DFT results

Formula  Symmetry  System  Theory  Remark  Electron effective mass [m_0]  experimental value
Al2GeO7Sn  Cm  -  GGA-PBEsol  -  0.34  -
ordered MoTe1.75Se0.25  Cm  -3.6% (100) biaxial strain, out-of-plane dimension fixed  rev-vdW-DF2  doubtful  0.40  -
C26H10F2N4S2  P-1  P = 4 GPa  LAK  -  0.84  -
C14H8Se2  Pbca  at 2 GPa  DFT-LDA  -  1.89  -
C4Cl3CoGeO4  R3  -  rev-vdW-DF2  -  2.61  -
calcium molybdate  I4_1/a  P = 16 GPa  DFT-LDA  -  3.68  -
C3H6N10O3  P1  -  mBEEF  doubtful  6.35  -
C12H12N2Te2  P-1  -  r²SCAN+D3(BJ)  -  1.24  -
MgTiN2 (magnesium titanium nitride)  P3m1  -  TASK  doubtful  1.37  -
B2 magnesium oxide  -  -  WC  -  0.27  -
C23H12F3NO6Te4  P-1  -  DFT-LDA  doubtful  4.95  -
GeSeSnTe  R3m  -  r²SCAN  -  0.24  -
Al3CuP2Se2  P-4m2  -  SCAN+rVV10  -  0.40  -
Ag2GeO4Pb  I222  -  vdW-DF-C09  -  0.72  -
MgCdCoAs2O8  P1  +1.6% biaxial strain in the (001) plane, other dimensions held  GGA-PBEsol  doubtful  7.36  -
Cd3MnS3Se  Amm2  -  HSE  -  0.16  -
BiBrPo  P3m1  under uniaxial strain of +3% in the [11-20] direction  DFT-LDA  -  0.12  -
AlNO8Sc4Si  P2_1/c  -  r²SCAN  doubtful  6.00  -
4H-SiC  P63mc  -  DFT-LDA  -  0.36  electron mass = 0.4 m_e (4H, per valley with 3 valleys, used for Richardson constant on (0001))
La2AgAuO4 (lanthanum silver gold oxide)  P-1  under uniaxial strain of +1% in the [010] direction  GGA-PBEsol  -  0.55  -
magnesium cyanamide  C2/m  -  rev-vdW-DF2  doubtful  0.94  -
Rb2PdO2 (rubidium palladium oxide)  Immm  -  LMBJ  -  2.31  -
Al2AsGa2Sb3  Fmm2  ordered, space group Amm2  r²SCAN  -  0.13  -
Li10P2Se12Si  P4_2mc  under uniaxial strain of +0.5% in the [100] direction  r²SCAN  -  0.48  -
H3ILiN  P2_1  -  rSCAN  -  0.39  -
Mg4Zn2S3Te3  P3m1  on the lattice of Cd4Zn2S3Te3  GGA-PBEsol  -  0.17  -
RbCaCl3  P4/mbm  on the lattice of RbSrCl3  HSE  -  0.43  -
BGaN2  P3m1  +2% (0001) biaxial strain, out-of-plane dimension fixed  HSE  -  0.36  -
C8H6N2O2Se4  P-1  -  EV93  doubtful  0.69  -
CrO6RbTe  P312  P = 5 GPa  mTASK  -  3.66  -
TlLi2BiCl6  R-3  at 1 GPa  r²SCAN  -  0.81  -
C26H18N4Ni  Cmc2_1  P = 1.5 GPa  HSE  -  1.60  -